Computed values

amorphous Ga-Zn oxide (Ga:Zn = 5:1), Ga atom (bonded to 5 O; to 6 O without the defect; 3.30 Å from the defect) at an O vacancy (charge 0; the missing O was bonded to 3 Ga; nearest metals Ga at 1.4 Å, Ga at 1.6 Å, Ga at 2.6 Å, Ga at 3.3 Å and Ga at 3.3 Å) by HSE06 on r²SCAN geometries (remark: such values missed their lab check; a learned potential made the glass; includes a lasting rearrangement of the glass; the sign means little, as η is near 1) => gallium-71 quadrupolar coupling C_Q 22.0 MHz